{"compound": "MgPdY", "system": "(001) film, roughly 13 angstroms thick, using the ordered phase's crystallographic axes", "method": "HSE06 hybrid DFT", "calculated Eg [eV]": 0.00}
{"compound": "YNiZn3", "space_group": "P21/m", "system": "(010) surface, 4.0 Å film", "method": "HSE06 hybrid DFT", "calculated Eg [eV]": 0.00}
{"compound": "CaGe3V", "space_group": "P63/mmc, #194", "method": "DFT-LDA", "calculated Eg [eV]": 0.00}
{"compound": "Ge2Ru3Sc3Si", "space_group": "P-62m, #189", "system": "(10-10)-oriented surface, slab thickness = 6.0 Å", "method": "HSE06 hybrid DFT", "calculated Eg [eV]": 0.00}
{"compound": "NiSiP2", "space_group": "P3m1", "system": "(11-20) surface, 3.4 Å film", "method": "HSE03", "calculated Eg [eV]": 0.00}
{"compound": "Mn2Hg5", "system": "(100) film, about 10 Å thick", "method": "r2SCAN meta-GGA", "calculated Eg [eV]": 0.00}
{"compound": "CaRuIrSi2", "space_group": "I-4m2", "system": "(100) surface, 8.2 Å film", "method": "v2-sregTM", "calculated Eg [eV]": 0.00}
{"compound": "PbS2", "space_group": "Pnnm", "system": "(010) surface, 10.5 Å film", "method": "evGW0@PBEsol", "calculated Eg [eV]": 1.57}